[MACE-MPA-0 (machine-learned potential)] Li6S2HI (space group C2, #5), (001) plane strained biaxially by -3%: E_strain = 5.354 meV per atom, average of the two in-plane principal stresses (tension taken as positive) = -1.550 GPa
[PET-OMat-S (machine-learned potential)] TiSSe, sheet, +1.2% uniaxial strain in its plane, at right angles to a shortest lattice vector: E_strain = 0.940 meV per atom, 2D uniaxial stress σ (positive in tension) = 0.718 N/m
[PET-OMat-S (machine-learned potential)] Hf8N5 (space group P-4m2), +3.6% uniaxial strain along [001], other dimensions held: E_strain = 16.15 meV per atom, applied uniaxial stress (σ > 0 for tension) = 9.680 GPa
[PBE] double perovskite Cs2AgAsCl6 (space group Fm-3m), +2.4% uniaxial strain along [001]: E_strain = 0.861 meV per atom, applied uniaxial stress (σ > 0 for tension) = 0.413 GPa
[PBEsol] In3P2As (space group Cm), -1% biaxial strain in the (001) plane: E_strain = 2.080 meV per atom, average of the two in-plane principal stresses (tension taken as positive) = -1.253 GPa
[PBEsol] Ba2BiTaO6 (space group C2/m, #12), (001) plane strained biaxially by -1%: E_strain = 1.941 meV per atom, average of the two in-plane principal stresses (tension taken as positive) = -1.921 GPa
[PET-MAD-S 1.6 (machine-learned potential)] LaAlO3 (space group I4/mcm, #140), +3% [001] uniaxial strain, lateral dimensions fixed: E_strain = 8.487 meV per atom, applied uniaxial stress (σ > 0 for tension) = 8.119 GPa
[rigid-ion Morse (force field)] cubic BaZrO3, +2% equibiaxial strain in (110), other strain components zero: E_strain = 14.73 meV per atom, average of the two in-plane principal stresses (tension taken as positive) = 7.571 GPa
[PET-MAD-S 1.6+D3(BJ) (machine-learned potential)] PHF2 (space group P212121, #19), +2% equibiaxial strain in (001), other strain components zero: E_strain = 0.824 meV per atom, average of the two in-plane principal stresses (tension taken as positive) = 0.456 GPa
[MACE-MPA-0 (machine-learned potential)] HfSnSi2O8 (space group I-4m2, #119), (001) plane strained biaxially by -1.2%: E_strain = 3.492 meV per atom, average of the two in-plane principal stresses (tension taken as positive) = -4.364 GPa
[PBE] Li3CuB4C4 (space group P2/m), -1.5% uniaxial strain along [001]: E_strain = 0.524 meV per atom, applied uniaxial stress (σ > 0 for tension) = -1.195 GPa
[rSCAN] GaAl (space group R-3m, #166), (0001) plane strained biaxially by -1% (remark: doubtful: the k-mesh, or the interpolation on it, may be too coarse): E_strain = 1.618 meV per atom, average of the two in-plane principal stresses (tension taken as positive) = -1.512 GPa
[PBEsol+D3] hexagonal Rb3As, (0001) plane strained biaxially by +2%: E_strain = 2.489 meV per atom, average of the two in-plane principal stresses (tension taken as positive) = 0.573 GPa
[PBEsol] Mg2GaAl3O8 (space group Cm, #8), -1.2% strain applied along the [010] axis: E_strain = 0.780 meV per atom, applied uniaxial stress (σ > 0 for tension) = -1.923 GPa
[LDA] SnSi3C4 (space group P-43m), -1.2% uniaxial strain along [111]: E_strain = 2.295 meV per atom, applied uniaxial stress (σ > 0 for tension) = -5.457 GPa
[PBE] Li2O (space group Fm-3m, #225), (111) plane strained biaxially by -2%: E_strain = 3.356 meV per atom, average of the two in-plane principal stresses (tension taken as positive) = -3.292 GPa